Computed values

Calculations on Si: the Si(001) surface with 1 B and 2 Ga added, structure cb8ce5 with PBEsol yield an E − E<sub>initial</sub> of -0.14 eV.

Calculations on Ge: germanium with 2 O added and 1 Ge removed, in charge state −2, structure bb4e51 with PBEsol yield an E − E<sub>initial</sub> of -0.26 eV.

With r2SCAN meta-GGA, we obtain for SiC: 4H-SiC with 1 B and 1 N added, and 1 C removed, structure 94beb5 an E − E<sub>initial</sub> of -3.13 eV.

Calculations on HfO2: the (−111) surface of monoclinic HfO2 with 1 C, 2 F and 3 H added, structure 5a689c with PBEsol yield an E − E<sub>initial</sub> of -1.32 eV.

Calculations on Cu: the Cu(111) surface with 1 Cl, 2 O and 1 H added, structure a87f84 with PBEsol yield an E − E<sub>initial</sub> of -0.54 eV.

Calculations on In2O3: In2O3 with 2 F and 1 H added, in charge state −1, structure ea7b2f with PBEsol yield an E − E<sub>initial</sub> of 0.08 eV.

With PBEsol, we obtain for SiO2: α-quartz with 3 O added, in charge state −2, structure c2348a an E − E<sub>initial</sub> of 0.35 eV.

With r2SCAN meta-GGA, we obtain for GaN: GaN with 3 N removed, in charge state +2, structure 43e512 an E − E<sub>initial</sub> of -0.25 eV.

Calculations on InAs: the InAs(110) surface with 1 O and 1 Si added, structure 9b0ab0 with PBEsol yield an E − E<sub>initial</sub> of 1.33 eV.

With PBEsol, we obtain for Al2O3: α-Al2O3 with 1 C and 2 Ga added, and 1 Al and 1 O removed, in charge state −1, structure a47f1d an E − E<sub>initial</sub> of -1.02 eV.

Calculations on AlN: AlN with 1 C and 2 O added, and 2 N removed, structure 3be511 with PBEsol yield an E − E<sub>initial</sub> of -0.06 eV.

Calculations on ZrO2: monoclinic ZrO2 with 1 N, 1 Ti and 1 H added, and 1 Zr removed, in charge state −2, structure f84947 with r2SCAN meta-GGA yield an E − E<sub>initial</sub> of -3.14 eV.